First-principles data

Q: What does r2SCAN+rVV10 give for triclinic C10H9CuN3O6PV (P-1)?
A: The spin splitting between the valence band edges is 0.04 eV and the absolute difference between majority- and minority-spin CBM energies is 1.02 eV.

Q: What does DFT (r2SCAN) give for SrLa2RhO6 (P21/c)?
A: The spin splitting between the valence band edges is 0.24 eV and the absolute difference between majority- and minority-spin CBM energies is 1.87 eV.

Q: What does r2SCAN+U give for orthorhombic Na2O5TiV (Cmc21)?
A: The spin splitting between the valence band edges is 1.56 eV and the absolute difference between majority- and minority-spin CBM energies is 0.41 eV.

Q: What does r2SCAN+U give for Ba2CuMgMn2F14 (P-1)?
A: The spin splitting between the valence band edges is 1.42 eV and the absolute difference between majority- and minority-spin CBM energies is 2.02 eV.

Q: What does r2SCAN+U give for monoclinic MgO12P4V (C2/c)?
A: The spin splitting between the valence band edges is 3.63 eV and the absolute difference between majority- and minority-spin CBM energies is 0.09 eV.

Task: estimate the r2SCAN+U+rVV10 result for TlMnGe2Br8 (P-1).
Answer: spin splitting between the valence band edges 0.11 eV and absolute difference between majority- and minority-spin CBM energies 2.32 eV

Q: What does DFT (r2SCAN) give for monoclinic ClEuHfO3 (C2/m)?
A: The spin splitting between the valence band edges is 0.53 eV and the absolute difference between majority- and minority-spin CBM energies is 3.89 eV.

Q: What does r2SCAN+U give for Li3WF7 (R3m)?
A: The spin splitting between the valence band edges is 2.91 eV and the absolute difference between majority- and minority-spin CBM energies is 0.80 eV.

Q: What does DFT (r2SCAN) give for BaCu(PO4)F (P212121)?
A: The spin splitting between the valence band edges is 0.47 eV and the absolute difference between majority- and minority-spin CBM energies is 3.46 eV.

Task: estimate the r2SCAN+U result for orthorhombic Mn2O7Zn3 (Cmc21).
Answer: spin splitting between the valence band edges 0.08 eV and absolute difference between majority- and minority-spin CBM energies 1.54 eV

Task: estimate the r2SCAN+U result for rhombohedral FeO24Sb3V6 (R3).
Answer: spin splitting between the valence band edges 0.01 eV and absolute difference between majority- and minority-spin CBM energies 0.35 eV

Q: What does DFT (r2SCAN) give for monoclinic F8RhZn2 (C2/m)?
A: The spin splitting between the valence band edges is 0.27 eV and the absolute difference between majority- and minority-spin CBM energies is 1.86 eV.

Q: What does r2SCAN+rVV10 give for triclinic C8H16CuN8Pt (P-1)?
A: The spin splitting between the valence band edges is 0.43 eV and the absolute difference between majority- and minority-spin CBM energies is 0.75 eV.

Task: estimate the r2SCAN+U result for RbCaCeBr6 (P-31c).
Answer: spin splitting between the valence band edges 1.51 eV and absolute difference between majority- and minority-spin CBM energies 0.86 eV

Task: estimate the r2SCAN+U result for orthorhombic O9P2SrV2 (Pnma).
Answer: spin splitting between the valence band edges 2.22 eV and absolute difference between majority- and minority-spin CBM energies 1.24 eV

Task: estimate the DFT (r2SCAN) result for rhombohedral Cr2Se3 (R-3c).
Answer: spin splitting between the valence band edges 0.30 eV and absolute difference between majority- and minority-spin CBM energies 0.94 eV

Task: estimate the r2SCAN+U result for Na2PbNpBr8 (P2/m).
Answer: spin splitting between the valence band edges 0.01 eV and absolute difference between majority- and minority-spin CBM energies 0.83 eV

Task: estimate the DFT (r2SCAN) result for rhombohedral Cl6LiSc2 (R3).
Answer: spin splitting between the valence band edges 3.73 eV and absolute difference between majority- and minority-spin CBM energies 0.07 eV

Q: What does r2SCAN+U give for rhombohedral F6NiRe (R-3)?
A: The spin splitting between the valence band edges is 2.69 eV and the absolute difference between majority- and minority-spin CBM energies is 0.36 eV.

Q: What does r2SCAN+U give for triclinic Cs2Np3O14Se2 (P-1)?
A: The spin splitting between the valence band edges is 0.00 eV and the absolute difference between majority- and minority-spin CBM energies is 0.13 eV.

Task: estimate the DFT (r2SCAN) result for rhombohedral GaSe8TiV3 (R3m).
Answer: spin splitting between the valence band edges 0.30 eV and absolute difference between majority- and minority-spin CBM energies 0.50 eV

Task: estimate the r2SCAN+U+rVV10 result for Ag3MoCl7 (Cm).
Answer: spin splitting between the valence band edges 0.13 eV and absolute difference between majority- and minority-spin CBM energies 2.02 eV

Q: What does r2SCAN+rVV10 give for Cs3Ta2OCl10 (I4/mmm)?
A: The spin splitting between the valence band edges is 3.18 eV and the absolute difference between majority- and minority-spin CBM energies is 0.21 eV.

Q: What does r2SCAN+U give for monoclinic Mn2O12S3 (P21/c)?
A: The spin splitting between the valence band edges is 0.65 eV and the absolute difference between majority- and minority-spin CBM energies is 2.30 eV.